Calculated properties

PBEsol (partly with r2SCAN force constants) + T-matrix and Boltzmann transport predicts that N on As's site in cubic BAs (F-43m) (neutral, 1e20 defects/cm³) (remark: the same calculation in r2SCAN missed its lab check) has a mean phonon-defect scattering rate (1.5 THz) of 0.16 ns⁻¹, a mean phonon-defect scattering rate (2 THz) of 0.47 ns⁻¹, a mean phonon-defect scattering rate (3 THz) of 2.2 ns⁻¹, a mean phonon-defect scattering rate (4 THz) of 11 ns⁻¹, a mean phonon-defect scattering rate (6 THz) of 60 ns⁻¹ and a mean phonon-defect scattering rate (8 THz) of 66 ns⁻¹.

transition-state theory on rev-vdW-DF2//r2SCAN+rVV10 (no better than guessing on published processes) gives the initial uptake of tetrakis(dimethylamido)hafnium after the inhibitor iodoethane (100 Pa; a full layer wherever it stays) on bare tungsten(110) versus amorphous HfO2, OH coverage 6.7 nm⁻² (p_precursor = 10 Pa) (remark: this method missed its lab check on sticking probabilities; first steps on ideal surfaces, not a film's selectivity; one patch of a glass that a learned potential made; the limits are for a further step that takes 1 s or no time; this approach missed its lab check on selectivity; uptake on HfO2 may be too high; uptake on W(110) may be too high) a lower limit of log10 of the uptake rate on W(110) over that on HfO2 (150 °C) of -16.7, a lower limit of log10 of the uptake rate on W(110) over that on HfO2 (250 °C) of -15.5, a lower limit of log10 of the uptake rate on W(110) over that on HfO2 (350 °C) of -14.6, a upper limit of log10 of the uptake rate on W(110) over that on HfO2 (150 °C) of -14.6, a upper limit of log10 of the uptake rate on W(110) over that on HfO2 (250 °C) of -13.9 and a upper limit of log10 of the uptake rate on W(110) over that on HfO2 (350 °C) of -13.2.

RPBE gives an isolated Ir adatom at an Ti-alloyed A-type step edge on Ir(111) (Ti in alternate edge sites) (remark: the same calculation in r2SCAN+rVV10 missed its lab check on barriers; the added element's arrangement is assumed) a hopping barrier on the upper terrace of 0.471 eV, a hopping barrier along the step's foot of 1.302 eV, a barrier for descending the step by a hop, from its upper edge of 0.711 eV, a Ehrlich-Schwoebel barrier by a hop (descent saddle less terrace saddle) of -0.540 eV, a barrier for descending the step by exchange, from its upper edge of 0.164 eV and a Ehrlich-Schwoebel barrier by exchange (descent saddle less terrace saddle) of -1.087 eV.

HSE06 on r2SCAN geometries predicts that an O atom (bonded to 2 In and 1 Zn; to 2 In and 2 Zn without the defect; 2.73 Å from the defect) at an O vacancy holding two H (charge +2; as one H on metal and a hydroxyl; the missing O was bonded to 3 In; nearest metals In at 2.1 Å, In at 2.5 Å, Zn at 2.8 Å, In at 2.9 Å and Zn at 3.4 Å) in a-InGaZnO (In:Ga:Zn = 4:2:3) (remark: such values missed their lab check; a learned potential made the glass) has a quadrupole coupling C_Q of ¹⁷O of 4.31 MHz.

a collision-limit estimate on r2SCAN-D4//PBE0-D3(BJ) with Lindemann falloff predicts that the gas-phase reaction Al(CH3CH(CH3)O)Cl2 → Al(CH3CH(CH3)O)Cl + Cl (remark: not checked against measurements) has a log10 of an upper bound on the rate constant in s⁻¹ (300 °C, in 100 Pa of N2) of -26.8.

PBE0-D3(BJ)//ωB97X-D3(BJ) predicts that the gas-phase dissociative ionization e⁻ + Nb(OEt)4 → Nb(OEt)3 + OEt⁺ (rearranged) + 2 e⁻ (remark: not checked against measurements) has a thermochemical threshold energy at 0 K of 10.25 eV.

HSE predicts that O_i defect in amorphous In-Zn oxide, cation ratio In:Zn = 1:3 (at a site where it rests at charge 0 as a peroxide ion, with O bonded to Zn at 2.00 Å, Zn at 2.08 Å, Zn at 2.22 Å, and O bonded to Zn at 2.04 Å, In at 2.13 Å, Zn at 2.13 Å) (remark: a learned potential made the glass; not checked against measurements, and a related check on crystals missed; a single hole may be bound too weakly; one site in one model; a lower form of another sort isn't counted) has a transition level below conduction band (0/-1) of 0.33 eV, a transition level below conduction band (-1/-2) of 0.80 eV, a transition level above valence band (0/-1) of 1.60 eV and a transition level above valence band (-1/-2) of 1.13 eV.

harmonic transition-state theory on rev-vdW-DF2 gives the reaction Ni(iPr-dad)2* → Ni(CH3CH(CH3)NCHCHNC(CH3)CH3)(iPr-dad)* + H* on Ni/Si-terminated NiSi(111) (iPr-dad: 1,4-diisopropyl-1,4-diazabutadiene) (remark: this method missed its lab check on barriers) a log10 of the forward rate constant in s⁻¹ (200 °C) of 9.3, a log10 of the forward rate constant in s⁻¹ (300 °C) of 10.0, a log10 of the forward rate constant in s⁻¹ (400 °C) of 10.6, a log10 of the backward rate constant in s⁻¹ (300 °C, per site at unit coverages) of -14.5 and a log10 of the reaction probability per collision from the gas (300 °C) of 0.0.

optB88-vdW//rev-vdW-DF2 predicts that the scission of chain-like *C6 into *CCCCC and *C on the (110) facet of Mo (chain-C6: a chain of bare carbon atoms) (remark: the same calculation in rev-vdW-DF2 missed its lab check) has an activation barrier from the adsorbed reactant of 1.52 eV.

r2SCAN+rVV10 predicts that SF6 adsorbed on a bare NiAl(110) slab (associative (non-dissociative) adsorption at 1.08 nm⁻²) (remark: this method missed its lab check; at best metastable, as a reacted form is lower in r2SCAN+rVV10) has an adsorption energy (negative if bound) of -0.21 eV.

HSE06 ΔSCF on r2SCAN+rVV10 geometries gives a surface C atom (bonded to 3 H, and to C of the adsorbate; 0.7 Å above the adsorbate-free surface's top heavy atom) beside reacted acetylacetone (enol) (turned into C6H11O2 (with CH3 from the slab, on Si)) on amorphous SiO2 surface with Si-CH3 species at an areal density of 4.1 nm⁻² (adsorption density 0.69 nm⁻²) (remark: its lab check passed, but had no case like this; one small patch, and a learned potential made the glass; other products may be lower) a core-level C 1s binding energy (from the vacuum level of the adsorbate-free surface, calibrated to one measured line) of 289.67 eV.

GGA-PBEsol predicts that the band of the antisymmetric C-H stretch of CH2 bonded to C and S (mixed with the antisymmetric C-H stretch of CH3 bonded to C; one mode per cell) at the reacting site after the step EtSH → SEt* + H* (EtSH dissociates at a bond to H) on bare Cu(111) (0.9 nm² cell) (remark: the product may have lower forms) has a mean length of the stretching bonds of 1.104 Å.